DFT results

[DFT-PBEsol] K3SSc3Se2Te3 (space group Cm, no. 8), [100] axis strained by +1.6%, remaining dimensions unchanged (remark: without LO-TO splitting): maximum zone-center phonon frequency (no LO-TO splitting) = 266 1/cm
[DFT-r2SCAN] BaO2Sr (space group I41/amd, no. 141) (remark: without LO-TO splitting): maximum zone-center phonon frequency (no LO-TO splitting) = 298 1/cm
[HISS] NiAs-type NbS (space group P63/mmc, no. 194), +2% uniaxial deformation along [1-100] (remark: without LO-TO splitting): maximum zone-center phonon frequency (no LO-TO splitting) = 395 1/cm
[SevenNet-0 (machine-learned potential)] PdAlO2 (space group R-3m) (remark: without LO-TO splitting): maximum zone-center phonon frequency (no LO-TO splitting) = 645 1/cm
[DFT-PBEsol] Cs3FrI4 (space group Cmmm, no. 65), constrained to the FrCs3Br4 lattice (remark: without LO-TO splitting): maximum zone-center phonon frequency (no LO-TO splitting) = 98 1/cm
[rigid-ion Morse (force field)] ilmenite O3SnZn, [0001] axis strained by +3.6%, remaining dimensions unchanged (remark: without LO-TO splitting): maximum zone-center phonon frequency (no LO-TO splitting) = 726 1/cm
[PET-OMat-S (machine-learned potential)] TiBC (space group P63/mmc) (remark: without LO-TO splitting): maximum zone-center phonon frequency (no LO-TO splitting) = 950 1/cm
[HSE06+D3(BJ)] NbS3TeTi (space group P3m1, no. 156) (remark: without LO-TO splitting): maximum zone-center phonon frequency (no LO-TO splitting) = 428 1/cm
[DFT-PBEsol] HfIr3 (space group Pm-3m, no. 221) (remark: without LO-TO splitting): maximum zone-center phonon frequency (no LO-TO splitting) = 179 1/cm
[PET-OMat-S (machine-learned potential)] C3Ga4 (space group R-3m, no. 166), -1.6% (0001) biaxial strain (remark: without LO-TO splitting): maximum zone-center phonon frequency (no LO-TO splitting) = 647 1/cm
[DFT-HSE06] BrCs2F5KMo (space group I4mm, no. 107), -1.5% (001) biaxial strain (remark: without LO-TO splitting): maximum zone-center phonon frequency (no LO-TO splitting) = 483 1/cm
[DFT-r2SCAN] BrClH2K4 (space group P2/m, no. 10), pressure: 2 GPa (remark: without LO-TO splitting): maximum zone-center phonon frequency (no LO-TO splitting) = 707 1/cm